{"formula": "pristine (110) facet of Ta", "case": "ordered monolayer of the phosphonic acid C7H9O3P (R-PO(OH)2 → RPO3H* + ½ H2, R = benzyl), 5.21 molecules per nm², 2 per cell", "xc": "optB88-vdW on rev-vdW-DF2 geometries", "remark": "not checked against measurements", "average reaction energy per adsorbate (uncoated surface and gas as reference, negative = favourable) [eV]": -3.14}
{"formula": "bixbyite In2O3", "sg": "Ia-3", "case": "vacancy of In next to a vacancy of O, on the In site with 6 O neighbours at a mean 2.19 Å, net spin 1 μB at charge +2 and 0 μB at charge +1", "xc": "DD-r2SCAN", "remark": "one charge is never the lowest (negative U); such barriers missed their lab check, and real ones can be far lower", "Eb,n (classical, CC diagram, q = +2 before capture) [eV]": 0.00, "Marcus barrier for electron capture in charge state +2 [eV]": 0.00}
{"formula": "clean (010)-oriented NiSi surface (Pnma convention, b shorter than a and c)", "case": "C atom (in C6H7; bonded to H and 2 C, and to Si of the surface) of reacted Pt(MeCp)Me3 (split into C2H6Pt (on Ni and Si), C6H7 (on Ni and Si) and CH3 (on Si)), coverage 0.89 per nm²", "xc": "PBEsol ΔSCF on r2SCAN+rVV10 geometries", "remark": "not checked against measurements; the thin slab distorts; the surface is metastable, as it has a lower form; other products may be lower", "core-level C 1s binding-energy shift (relative to C bonded to H, 2 C and Pt in gaseous Pt(MeCp)Me3, a mean over 2 such atoms, after adding the adsorbate-free surface's work function) [eV]": -1.27}
{"formula": "amorphous In-Ga-Zn-O (In:Ga:Zn = 1:3:6)", "case": "Zn atom (bonded to 4 O at 1.89 to 2.03 Å), defect-free, quenched sample 6", "xc": "r2SCAN with semicore states", "remark": "such values missed their lab check; a learned potential made the glass", "⁶⁷Zn NQCC (C_Q) [MHz]": 21.3}
{"formula": "a-GaZnO (Ga:Zn = 1:2)", "case": "Zn atom (neighbours O at 1.97 and 1.97 Å; H at 1.62 Å; nearest metal Ga at 2.74 Å; 1.22 Å from the defect) at an O vacancy holding one H (charge 0; as H on metal; the missing O was bonded to 1 Ga and 2 Zn; nearest metals Zn at 1.2 Å, Ga at 1.7 Å, Zn at 2.5 Å, Zn at 3.3 Å and Ga at 3.4 Å)", "xc": "DFT-r2SCAN", "remark": "a learned potential made the glass; it may ionize in a larger cell; this form is never the stable one in HSE06", "s contribution to the local spin moment in the PAW sphere [electrons]": 0.011, "p-electron spin moment of the atom within its PAW sphere [electrons]": 0.049, "d contribution to the atomic spin moment inside the PAW sphere [electrons]": 0.018}
{"formula": "alpha-aluminum oxide", "case": "magnesium–carbon defect pair (Mg_Al–C_Al), in its lowest form at each charge", "xc": "DFT-HSE06", "remark": "the supercell may bias an open shell's anisotropy; not checked against measurements", "formation energy change ΔE_form at the VBM for defect charge -1 and a -1.5% hydrostatic change in cell volume [meV]": 87, "formation energy change ΔE_form at the VBM for defect charge -1 and a +1.5% hydrostatic change in cell volume [meV]": -96, "strain-induced shift in formation energy under -2% in-plane biaxial strain on (001), q = -1, EF = E_VBM [meV]": -175, "strain-induced shift in formation energy under +2% in-plane biaxial strain on (001), q = -1, EF = E_VBM [meV]": -125, "ΔE_form (-1% strain, uniaxial stress ∥ [100], q = -1, EF at VBM, most stable orientation) [meV]": -44, "ΔE_form (+1% strain, uniaxial stress ∥ [100], q = -1, EF at VBM, most stable orientation) [meV]": -28}
{"formula": "A-type lanthana", "case": "vacancy–strontium defect pair (Vac_O–Sr_La), charge -1, on the O site with 6 La at 2.73 Å", "xc": "DFT-r2SCAN", "remark": "such values missed their lab check", "O 1s core-electron binding energy shift ΔCEBE referenced to defect-free bulk (initial-state model, mean of 2 atoms at a distance of 4.2 Å from the defect centre) [eV]": -0.09}
{"formula": "monoclinic ZrO2", "sg": "P21/c", "case": "Cl on O's site next to Nb on Zr's site, charge -1, spin 1/2, on the O site with 3 Zr at a mean 2.09 Å, about C1 symmetry, nucleus: Zr with 7 O at 2.06 to 2.30 Å, 3.4 Å from the atom with the most spin", "xc": "PBEsol on HSE06 geometries", "remark": "not checked against measurements; the sign means little, as η is near 1", "quadrupole interaction constant eQV_zz/h for zirconium-91 [MHz]": -22.4}